First-principles data

formula & symmetry & functional & mean atomic volume [A^3/atom] \\
\hline
hexagonal Ba$_2$NiNbO$_6$ & P6$_3$mc & r2SCAN+U & 13.4 \\